Simulation summary

Task: estimate the r²SCAN result for the (10-10) AlGa5N6 surface (P31m, trigonal) (9.6 Å thick).
Answer: ionization potential (IP) 6.2 eV

Q: What does GGA-PBEsol give for the (010) AlAuS3 surface (Cc, monoclinic) (5.6 Å thick)?
A: The ionization potential (IP) is 6.2 eV.

Task: estimate the optB86b-vdW result for a sheet of Hf2TiS6 (C2/m) (2 layers).
Answer: ionization potential (IP) 6.3 eV

Task: estimate the PBE+D3(BJ) result for the (100) CuLaOS surface (P4/nmm, tetragonal) (6.0 Å thick).
Answer: ionization potential (IP) 3.6 eV

Task: estimate the PW91 result for the (110) ordered Zr0.5Ti0.5O2 surface (C2/m, monoclinic) (3.6 Å thick).
Answer: ionization potential (IP) 7.4 eV

Task: estimate the rev-vdW-DF2 result for a 2D sheet of ordered W0.5Mo0.5O3 (Pm, monoclinic) (1 layer thick) (remark: doubtful).
Answer: ionization potential (IP) 8.4 eV

Q: What does GGA-PBE give for the (001) surface plane of sanmartinite (WZnO4) (7.5 Å thick)?
A: The ionization potential (IP) is 7.6 eV.

Q: What does GGA-PBEsol give for the (110) AlInSc3N5 surface (I4mm, tetragonal) (8.9 Å thick)?
A: The ionization potential (IP) is 3.9 eV.

Q: What does HSE06@PBE give for the (11-20) SnGeSeTe surface (R3m, rhombohedral) (4.2 Å thick)?
A: The ionization potential (IP) is 5.1 eV.

Q: What does SCAN give for the (001) epsilon-FeSi surface (4.5 Å thick) (remark: doubtful)?
A: The ionization potential (IP) is 4.9 eV.

Q: What does HSE06@PBE give for the (101) AlKTe2 surface (I4/mcm, tetragonal) (10.7 Å thick)?
A: The ionization potential (IP) is 5.2 eV.

Q: What does HSE06@PBE give for a 2D sheet of LiOH?
A: The ionization potential (IP) is 6.6 eV.

Task: estimate the DFT-LDA result for the (11-20) CdGeN2 surface (R3m, rhombohedral) (8.4 Å thick).
Answer: ionization potential (IP) 5.5 eV

Q: What does GGA-PBEsol give for the (010) Ti2N2O surface (Cc, monoclinic) (5.1 Å thick)?
A: The ionization potential (IP) is 6.0 eV.

Q: What does HSEsol give for a 2D sheet of Hf2TeSeS2?
A: The ionization potential (IP) is 6.0 eV.

Q: What does HSE give for the (11-20) ordered Ga0.5Al0.5As surface (P3m1, trigonal) (10.0 Å thick)?
A: The ionization potential (IP) is 5.7 eV.

Q: What does PBE+D3(BJ) give for a 2D sheet of PtHfSe4 (C2/m, monoclinic) (1 layer thick)?
A: The ionization potential (IP) is 5.2 eV.

Task: estimate the HSE06@PBE result for a 2D sheet of Mo2WS4Se2 (Cm, monoclinic) (2L) (remark: doubtful).
Answer: ionization potential (IP) 5.3 eV

Q: What does DFT-LDA give for a sheet of MoSeS (C2/m) (1 layer)?
A: The ionization potential (IP) is 5.9 eV.

Task: estimate the GGA-PBE result for the (11-20) GeSiCSn surface (P3m1, trigonal) (3.7 Å thick).
Answer: ionization potential (IP) 4.7 eV

Q: What does rVV10 give for a 2D sheet of orthorhombic PdS2 (1 layer thick)?
A: The ionization potential (IP) is 5.6 eV.

Task: estimate the PBE+D3(BJ) result for the (100) ordered Sn0.5Si0.5O2 surface (Pmn21, orthorhombic) (8.9 Å thick).
Answer: ionization potential (IP) 6.1 eV

Q: What does r²SCAN+rVV10 give for a 2D sheet of Bi2YSbS6 (Cm, monoclinic) (2L) (remark: doubtful)?
A: The ionization potential (IP) is 5.9 eV.

Task: estimate the GGA-PBE result for the (0001) alpha-quartz SiO2 surface (P3221, trigonal) (9.2 Å thick).
Answer: ionization potential (IP) 8.4 eV
As measured, SiO2 (amorphous) has an ionisation energy of 9.4 eV.